With r2SCAN+rVV10, we obtain for a shorted capacitor of polar (Pca21) Hf0.5Zr0.5O2 (111) between Pt(111) electrodes (6 cation planes thick, ordered alloy, fcc Pt strained to fit the film, abrupt single-domain model, polarization counted from cubic fluorite, with Nb in place of all the outermost cations and 1/2 O added for each outermost cation at its top interface, at the bottom electrode) (remark: this method missed its lab check; an electrode reconstructed; rough, as the potential in the film isn't linear; includes any change in the interface's bonding) a change in the electron barrier on polarization switching (pointing away from the electrode minus toward it) of 0.07 eV and an effective screening length of 0.010 Å.
With r2SCAN+rVV10, we obtain for a shorted thin-film capacitor of wurtzite-structured Ga$_{0.67}$Sc$_{0.33}$N(0001) with Ir-terminated IrAl(001) as top and bottom electrodes (8 cation planes thick, ordered alloy with zigzag chains of the rarer cation, CsCl-type IrAl strained to fit the film, abrupt single-domain model) (remark: this method missed its lab check; includes any change in the interface's bonding) a change in the electron barrier on polarization switching (pointing away from the electrode minus toward it) of 0.19 eV and an effective screening length of 0.008 Å.
With RPBE on r2SCAN+rVV10 geometries, we obtain for a wurtzite Zn$_{0.67}$Mg$_{0.33}$O(0001) film sandwiched between two Cu(111) electrodes under short-circuit boundary conditions (8 cation planes thick, ordered alloy with zigzag chains of the rarer cation, fcc Cu strained to fit the film, abrupt single-domain model) (remark: the same calculation in r2SCAN+rVV10 missed its lab check; a band edge is near the Fermi level in r2SCAN+rVV10, so carriers may spill into the film; includes any change in the interface's bonding) a change in the electron barrier on polarization switching (pointing away from the electrode minus toward it) of -0.31 eV.
Calculations on a shorted capacitor of tetragonal (P4mm) PbZr0.5Ti0.5O3 (001) between Au(001) electrodes (16 cation planes thick, ending in (Zr,Ti)O2 below and PbO above, ordered alloy, fcc Au strained to fit the film, abrupt single-domain model, at the bottom electrode) with PBEsol with a finer k-mesh on r2SCAN+rVV10 geometries (remark: the same calculation in r2SCAN+rVV10 missed its lab check; sensitive to the k-mesh; includes any change in the interface's bonding) yield a change in the electron barrier on polarization switching (pointing away from the electrode minus toward it) of 1.19 eV.
With r2SCAN+rVV10, we obtain for a shorted capacitor of polar (Pca21) ZrO2 (111) between Ru(0001) electrodes (6 cation planes thick, hcp Ru strained to fit the film, abrupt single-domain model, polarization counted from cubic fluorite, with 1/2 H added for each outermost cation at its top interface, at the bottom electrode) (remark: this method missed its lab check; includes any change in the interface's bonding) a change in the electron barrier on polarization switching (pointing away from the electrode minus toward it) of -0.23 eV and an effective screening length of -0.029 Å.
With PBEsol on r2SCAN+rVV10 geometries, we obtain for a short-circuited metal-ferroelectric-metal capacitor with (001)-oriented Pca21 Hf$_{0.5}$Zr$_{0.5}$O$_{2}$ and RuAl(110) electrodes (8 cation planes thick, ordered alloy, CsCl-type RuAl strained to fit the film, abrupt single-domain model, polarization counted from cubic fluorite, with 1/2 O removed for each outermost cation at its top interface, at the bottom electrode) (remark: the same calculation in r2SCAN+rVV10 missed its lab check; includes any change in the interface's bonding) a change in the electron barrier on polarization switching (pointing away from the electrode minus toward it) of -0.11 eV.
With LDA on r2SCAN+rVV10 geometries, we obtain for (001)-oriented polar orthorhombic ZrO$_{2}$ (space group Pca2_1) between short-circuited (111)-oriented palladium electrodes (8 cation planes thick, fcc Pd strained to fit the film, abrupt single-domain model, polarization counted from cubic fluorite) (remark: the same calculation in r2SCAN+rVV10 missed its lab check; the electrode is strained by up to 5.9%; includes any change in the interface's bonding) a change in the electron barrier on polarization switching (pointing away from the electrode minus toward it) of -0.64 eV.
With RPBE on r2SCAN+rVV10 geometries, we obtain for a shorted FeCAP made of (001)-oriented Pca21 ZrO$_{2}$ and (111)-oriented, nitrogen-terminated HfN electrodes (8 cation planes thick, rock-salt HfN strained to fit the film, abrupt single-domain model, polarization counted from cubic fluorite) (remark: the same calculation in r2SCAN+rVV10 missed its lab check; an electrode reconstructed; includes any change in the interface's bonding) a change in the electron barrier on polarization switching (pointing away from the electrode minus toward it) of -0.15 eV.
Calculations on (001)-oriented polar orthorhombic Hf$_{0.5}$Zr$_{0.5}$O$_{2}$ (space group Pca2_1) between short-circuited (110)-oriented molybdenum electrodes (8 cation planes thick, ordered alloy, bcc Mo strained to fit the film, abrupt single-domain model, polarization counted from cubic fluorite, with Ru in place of the metal of the electrode's first plane at its top interface, at the top electrode) with RPBE on r2SCAN+rVV10 geometries (remark: the same calculation in r2SCAN+rVV10 missed its lab check; an electrode reconstructed; includes any change in the interface's bonding) yield a change in the electron barrier on polarization switching (pointing away from the electrode minus toward it) of -0.69 eV.
Calculations on the Ir(111)/Pca2_1-Hf$_{0.5}$Zr$_{0.5}$O$_{2}$(111)/Ir(111) junction in short circuit (6 cation planes thick, ordered alloy, fcc Ir strained to fit the film, abrupt single-domain model, polarization counted from cubic fluorite, with 1 O removed for each outermost cation at its top interface, at the bottom electrode) with PBEsol with a finer k-mesh on r2SCAN+rVV10 geometries (remark: the same calculation in r2SCAN+rVV10 missed its lab check; includes any change in the interface's bonding) yield a change in the electron barrier on polarization switching (pointing away from the electrode minus toward it) of -0.16 eV.
With PBEsol with a finer k-mesh on r2SCAN+rVV10 geometries, we obtain for a shorted capacitor of polar (Pca21) HfO2 (111) between Au(111) electrodes (6 cation planes thick, fcc Au strained to fit the film, abrupt single-domain model, polarization counted from cubic fluorite) (remark: the same calculation in r2SCAN+rVV10 missed its lab check; the electrode is strained by up to 7.7%; an electrode reconstructed; includes any change in the interface's bonding) a change in the electron barrier on polarization switching (pointing away from the electrode minus toward it) of 0.51 eV.
Calculations on a shorted thin-film capacitor of wurtzite-structured Al$_{0.67}$Sc$_{0.33}$N(0001) with Ti-terminated TiN(111) as top and bottom electrodes (8 cation planes thick, ordered alloy with zigzag chains of the rarer cation, rock-salt TiN strained to fit the film, single domain, with Mg in place of all the outermost cations at its top interface, at the bottom electrode) with PBEsol with a finer k-mesh on r2SCAN+rVV10 geometries (remark: the same calculation in r2SCAN+rVV10 missed its lab check; the electrode is strained by up to 5.6%; an interface reacted; includes any change in the interface's bonding) yield a change in the electron barrier on polarization switching (pointing away from the electrode minus toward it) of -1.10 eV.
Calculations on (001)-oriented polar orthorhombic ZrO$_{2}$ (space group Pca2_1) between short-circuited (110)-oriented tungsten electrodes (8 cation planes thick, bcc W strained to fit the film, abrupt single-domain model, polarization counted from cubic fluorite, with 1/2 O added for each outermost cation at its top interface, at the top electrode) with TASK on r2SCAN+rVV10 geometries (remark: the same calculation in r2SCAN+rVV10 missed its lab check; includes any change in the interface's bonding) yield a change in the electron barrier on polarization switching (pointing away from the electrode minus toward it) of 0.27 eV.
Calculations on a shorted metal/Al$_{0.86}$B$_{0.14}$N/metal structure ((0001)-oriented wurtzite film, Ru(0001) electrodes) (8 cation planes thick, ordered alloy with zigzag chains of the rarer cation, hcp Ru strained to fit the film, single domain) with RPBE on r2SCAN+rVV10 geometries (remark: the same calculation in r2SCAN+rVV10 missed its lab check; an interface reacted; includes any change in the interface's bonding) yield a change in the electron barrier on polarization switching (pointing away from the electrode minus toward it) of -0.63 eV.
With PBEsol with a finer k-mesh on r2SCAN+rVV10 geometries, we obtain for a shorted capacitor of polar (Pca21) Hf0.5Zr0.5O2 (001) between O-ended IrO2(100) electrodes (8 cation planes thick, ordered alloy, rutile IrO2 strained to fit the film, abrupt single-domain model, polarization counted from cubic fluorite, with 1/2 N added for each outermost cation at its top interface, at the bottom electrode) (remark: the same calculation in r2SCAN+rVV10 missed its lab check; an electrode reconstructed; includes any change in the interface's bonding) a change in the electron barrier on polarization switching (pointing away from the electrode minus toward it) of 1.79 eV.
With r2SCAN+rVV10, we obtain for the short-circuited CoSi$_{2}$/o-Hf$_{0.5}$Zr$_{0.5}$O$_{2}$/CoSi$_{2}$ heterostructure (polar Pca2_1 phase, Si-terminated electrodes, all layers (001)-oriented) (8 cation planes thick, ordered alloy, fluorite-type CoSi2 strained to fit the film, abrupt single-domain model, polarization counted from cubic fluorite, with 1 O removed for each outermost cation at its top interface, at the bottom electrode) (remark: this method missed its lab check; the electrode is strained by up to 5.1%; electrons in the film probably pin an interface's barrier; includes any change in the interface's bonding) a change in the electron barrier on polarization switching (pointing away from the electrode minus toward it) of -0.31 eV.